tetragonal Ge₂Si₅C (space group I-4, tetragonal), (100) facet, 10.5 Å film by PET-OMat-S (machine-learned potential) → surface energy 1.38 J/m2
Pb3Se2Te (space group C2/m), (010) surface, 6.7 Å film by r²SCAN (remark: doubtful: it includes the strain energy of another functional's geometry) → surface energy 0.54 J/m2
stishovite (SiO2) (space group P42/mnm), (110) surface, 8.9 Å film by r²SCAN → surface energy 1.55 J/m2 [measured: SiO2 (phase not stated): mean surface energy 0.307 J/m² (silica)]
rhombohedral BiNbLi₂O₆ (space group R-3, rhombohedral), (11-20) facet, 10.4 Å film by MACE-MPA-0 (machine-learned potential) → surface energy 0.67 J/m2